Calculated properties

Calculations on the etch step HCl(g) → Cl (on 1 Ga) + H (on 1 O) (HCl splitting its H-Cl bond, starting over Zn and O) on amorphous InGaZnO4 surface bearing 6.9 OH per square nanometre (1.16 nm² surface cell) with HSE06-D3(BJ)//r²SCAN+rVV10 (remark: not checked against measurements; one patch of a glass that a learned potential made; other bonds change too; the surface is metastable, as it has a lower form) yield an energy of the same dissociation (from the separated reactants to its lowest product found, which may be bonded otherwise than in the equation) of -1.82 eV.